DFT results

L12 Ni3Sn (Pm-3m)
functional: r2SCAN
bulk modulus: 187 GPa

CdBe2Se3 (Fdd2)
functional: r2SCAN+rVV10
bulk modulus: 69 GPa

BaGeTeO<sub>6</sub> (P312)
functional: r2SCAN+U
bulk modulus: 106 GPa

CsAsF<sub>4</sub> (P2<sub>1</sub>)
functional: r2SCAN
bulk modulus: 15 GPa

Cr<sub>2</sub>YAsO<sub>8</sub> (Cm)
functional: r2SCAN+U
bulk modulus: 74 GPa

TiCuNaS<sub>3</sub> (Pnma)
functional: r2SCAN+rVV10
bulk modulus: 50 GPa

SrGeSe<sub>2</sub> (P2<sub>1</sub>/c)
functional: r2SCAN+rVV10
bulk modulus: 30 GPa

AlZr<sub>3</sub>C (Cmcm)
functional: r2SCAN
bulk modulus: 134 GPa

Cu2In2Se3S (C2)
functional: r2SCAN
bulk modulus: 64 GPa

MgHo<sub>2</sub> (I4/mmm)
functional: r2SCAN+rVV10
bulk modulus: 42 GPa

Bi2OS2 (C2/m)
functional: r2SCAN+rVV10
bulk modulus: 32 GPa

Pb7SeBr12 (R-3)
functional: r2SCAN+rVV10
bulk modulus: 13 GPa

TiGe<sub>2</sub>O<sub>6</sub> (C2/c)
functional: r2SCAN
bulk modulus: 95 GPa

Ag3Sn2Si3P6 (I-43m)
functional: r2SCAN
bulk modulus: 75 GPa

TiVSnC (P-3m1)
functional: r2SCAN+rVV10
bulk modulus: 154 GPa

Co2MnAl (Fm-3m)
functional: r2SCAN
bulk modulus: 197 GPa